Ca1 Mo2 O8 Pb1 in P-3m1, trigonal by r2SCAN shifted to the HSE06 gap + spin-orbit coupling -> threshold energy for direct absorption of 1 per micrometer 4.35 eV, calculated E$_{onset}$ − E$_{g}$ 0.01 eV, threshold energy for direct absorption of 10 per micrometer 4.78 eV, α$_{dir}$(589 nm) 0.00 per μm, photovoltaic efficiency limit of a 0.5 μm film from direct optical transitions 0.0 %
Cu2 F8 Na1 Nd1 in I422, tetragonal by r2SCAN shifted to the HSE06 gap (remark: 4f levels left out) -> threshold energy for direct absorption of 1 per micrometer 5.66 eV, calculated E$_{onset}$ − E$_{g}$ 0.08 eV, threshold energy for direct absorption of 10 per micrometer 5.88 eV, α$_{dir}$(589 nm) 0.00 per μm, photovoltaic efficiency limit of a 0.5 μm film from direct optical transitions 0.0 %
C2 Fe1 Li6 Mn1 O14 P2 in Pm, monoclinic by r2SCAN+U shifted to the HSE06 gap -> threshold energy for direct absorption of 1 per micrometer 5.88 eV, calculated E$_{onset}$ − E$_{g}$ 1.54 eV, threshold energy for direct absorption of 10 per micrometer 6.28 eV, α$_{dir}$(589 nm) 0.00 per μm, photovoltaic efficiency limit of a 0.5 μm film from direct optical transitions 0.0 %
O3 Rb2 Zr1 in Cmcm, orthorhombic by r2SCAN shifted to the HSE06 gap -> threshold energy for direct absorption of 1 per micrometer 5.58 eV, calculated E$_{onset}$ − E$_{g}$ 0.49 eV, threshold energy for direct absorption of 10 per micrometer 6.08 eV, α$_{dir}$(589 nm) 0.00 per μm, photovoltaic efficiency limit of a 0.5 μm film from direct optical transitions 0.0 %
meyerhofferite (CaB$_{3}$O$_{3}$(OH)$_{5}$·H$_{2}$O) by r2SCAN+rVV10 shifted to the HSE06 gap -> threshold energy for direct absorption of 1 per micrometer 7.99 eV, calculated E$_{onset}$ − E$_{g}$ 0.41 eV, threshold energy for direct absorption of 10 per micrometer 9.03 eV, α$_{dir}$(589 nm) 0.00 per μm, photovoltaic efficiency limit of a 0.5 μm film from direct optical transitions 0.0 %
C$_{6}$H$_{14}$Cl$_{4}$N$_{4}$ in Pnnm, orthorhombic by r2SCAN+rVV10 shifted to the HSE06 gap -> threshold energy for direct absorption of 1 per micrometer 4.98 eV, calculated E$_{onset}$ − E$_{g}$ 0.02 eV, threshold energy for direct absorption of 10 per micrometer 5.15 eV, α$_{dir}$(589 nm) 0.00 per μm, photovoltaic efficiency limit of a 0.5 μm film from direct optical transitions 0.0 %
Ca1 Cl4 Ge1 in C2, monoclinic by r2SCAN+rVV10 shifted to the HSE06 gap -> threshold energy for direct absorption of 1 per micrometer 4.63 eV, calculated E$_{onset}$ − E$_{g}$ 0.43 eV, threshold energy for direct absorption of 10 per micrometer 5.01 eV, α$_{dir}$(589 nm) 0.00 per μm, photovoltaic efficiency limit of a 0.5 μm film from direct optical transitions 0.0 %
Ac1 Br2 I1 in Cmcm, orthorhombic by r2SCAN+rVV10 shifted to the HSE06 gap -> threshold energy for direct absorption of 1 per micrometer 4.71 eV, calculated E$_{onset}$ − E$_{g}$ 0.91 eV, threshold energy for direct absorption of 10 per micrometer 5.19 eV, α$_{dir}$(589 nm) 0.00 per μm, photovoltaic efficiency limit of a 0.5 μm film from direct optical transitions 0.0 %
Ba2 F2 Mn1 Te2 in P-4m2, tetragonal by r2SCAN+rVV10 shifted to the HSE06 gap -> threshold energy for direct absorption of 1 per micrometer 2.99 eV, calculated E$_{onset}$ − E$_{g}$ 0.29 eV, threshold energy for direct absorption of 10 per micrometer 3.37 eV, α$_{dir}$(589 nm) 0.00 per μm, photovoltaic efficiency limit of a 0.5 μm film from direct optical transitions 5.2 %
Be2 F8 Pb1 Tl2 in R-3m, rhombohedral by r2SCAN+rVV10 shifted to the HSE06 gap -> threshold energy for direct absorption of 1 per micrometer 5.90 eV, calculated E$_{onset}$ − E$_{g}$ 0.24 eV, threshold energy for direct absorption of 10 per micrometer 5.91 eV, α$_{dir}$(589 nm) 0.00 per μm, photovoltaic efficiency limit of a 0.5 μm film from direct optical transitions 0.0 %
Zn2InSbO6 in R3 by r2SCAN shifted to the HSE06 gap -> threshold energy for direct absorption of 1 per micrometer 3.71 eV, calculated E$_{onset}$ − E$_{g}$ 0.62 eV, threshold energy for direct absorption of 10 per micrometer 4.40 eV, α$_{dir}$(589 nm) 0.00 per μm, photovoltaic efficiency limit of a 0.5 μm film from direct optical transitions 0.9 %
Eu1 Hf1 O8 P2 in C2/m, monoclinic by r2SCAN shifted to the HSE06 gap -> threshold energy for direct absorption of 1 per micrometer 3.10 eV, calculated E$_{onset}$ − E$_{g}$ 0.08 eV, threshold energy for direct absorption of 10 per micrometer 5.09 eV, α$_{dir}$(589 nm) 0.00 per μm, photovoltaic efficiency limit of a 0.5 μm film from direct optical transitions 3.5 %